Simulation summary

PW91 gives elemental manganese (Im3̄m) (remark: not the ground state) a bulk modulus of 247 GPa. Measurements on Mn (α, I-43m) find a bulk modulus of 120 GPa.
SevenNet-l3i5 (machine-learned potential) gives ordered GaP₀.₅As₀.₂₅Sb₀.₂₅ (Pmm2) a bulk modulus of 61 GPa.
GGA-PBEsol gives ordered Si₀.₅Sn₀.₅ (P3m1) a bulk modulus of 62 GPa.
PET-MAD-S 1.6 (machine-learned potential) predicts that beta-trigermanium tetranitride (P6₃/m) has a bulk modulus of 191 GPa. As measured, Ge3N4 (P63/m) has a bulk modulus of 218 GPa (β).
PET-MAD-S 1.6 (machine-learned potential) gives ordered Hf₀.₂₅Zr₀.₅Ti₀.₂₅N (Cccm) a bulk modulus of 220 GPa.
GGA-PBEsol predicts that Zn₃Nb (Pm3̄m) (at the lattice parameters of MnZn₃) has a bulk modulus of 232 GPa.
MEAM (force field) gives face-centered cubic elemental lithium a bulk modulus of 13 GPa. When Li (bcc, Im-3m) is measured, the bulk modulus is 11.6 GPa (298 K).
optB88-vdW gives ordered Zn₀.₅Hg₀.₅S (P3m1) (at the lattice parameters of CdHgS₂) a bulk modulus of 32 GPa.
GGA-PBEsol predicts that TiWC (P3m1) has a bulk modulus of 257 GPa.
MACE-MPA-0+D3(BJ) (machine-learned potential) predicts that ordered Mg₀.₂Zn₀.₈S (R3m) has a bulk modulus of 73 GPa.
MACE-MPA-0 (machine-learned potential) gives Sn₄PdAu₃ (P3̄m1) a bulk modulus of 78 GPa.
DFT-LDA gives wurtzite InSb (P63mc) a bulk modulus of 46 GPa. In the lab, InSb (zincblende, F-43m) shows a bulk modulus of 47 GPa.